DFT results

1. Ta2O5 (space group Cmmm), -0.8% uniaxial strain along [100]: r2SCAN maximum first-shell O–neighbour separation r_max 2.217 angstrom, mean transverse strain ε_trans 0.230 %
2. zirconium titanium oxide Zr3TiO8 (space group Amm2, no. 38), at 12 GPa: r2SCAN maximum first-shell O–neighbour separation r_max 2.069 angstrom, ΔV/V -5.665 %
3. HfNb3O8 (space group Immm), +3.6% biaxial strain in the (010) plane: r2SCAN maximum first-shell O–neighbour separation r_max 2.242 angstrom, strain component in the direction normal to (010) -1.817 %
4. Ag2NiGeO4 (space group Pmm2, no. 25), -2% biaxial strain in the (001) plane: PBEsol maximum first-shell O–neighbour separation r_max 2.001 angstrom, strain component in the direction normal to (001) 2.799 %
5. HfGeO4 (space group Cmmm, no. 65), +1.5% biaxial strain in the (001) plane: LDA maximum first-shell O–neighbour separation r_max 2.105 angstrom, strain component in the direction normal to (001) -0.916 %
6. cesium copper oxide CsCuO2 (space group Cmcm, no. 63), +1.5% biaxial strain in the (001) plane: PBEsol maximum first-shell O–neighbour separation r_max 1.827 angstrom, strain component in the direction normal to (001) -0.342 %
7. tungsten molybdenum oxide WMoO6 (space group Pmc21, no. 26), +1% biaxial strain in the (001) plane: rev-vdW-DF2 maximum first-shell O–neighbour separation r_max 2.079 angstrom, strain component in the direction normal to (001) -1.500 %
8. Si2CO6 (space group C2, no. 5), +1% uniaxial strain along [010]: PBE maximum first-shell O–neighbour separation r_max 1.624 angstrom, mean transverse strain ε_trans -0.255 %
9. SiO2 (space group C2/c, no. 15), -2.25% uniaxial strain along [100]: r2SCAN maximum first-shell O–neighbour separation r_max 1.616 angstrom
10. tungsten molybdenum oxide W3MoO12 (space group Pmm2, no. 25), -1.5% uniaxial strain along [010]: PBEsol maximum first-shell O–neighbour separation r_max 1.891 angstrom, mean transverse strain ε_trans 0.549 %
11. W2MoS6O3 (space group Cmmm, no. 65), at 3 GPa: PBEsol maximum first-shell O–neighbour separation r_max 1.874 angstrom, ΔV/V -2.924 %
12. ferroelectric orthorhombic ZrO2, -0.5% biaxial strain in the (001) plane: PBEsol maximum first-shell O–neighbour separation r_max 2.242 angstrom, strain component in the direction normal to (001) 0.343 %
13. Ge2N2O (space group Cmc21), -2.4% biaxial strain in the (100) plane: PBE maximum first-shell O–neighbour separation r_max 1.793 angstrom, strain component in the direction normal to (100) 1.026 %
14. theta-Al2O3, at 7.5 GPa: PBEsol maximum first-shell O–neighbour separation r_max 1.974 angstrom, ΔV/V -3.658 %
15. MgAl2O4 (space group Imma), +1.2% biaxial strain in the (010) plane: PBE maximum first-shell O–neighbour separation r_max 2.086 angstrom, strain component in the direction normal to (010) -0.619 %
16. lead zirconium titanium oxide Pb3ZrTi2O9 (space group Pmm2, no. 25), +2% biaxial strain in the (001) plane: r2SCAN maximum first-shell O–neighbour separation r_max 2.161 angstrom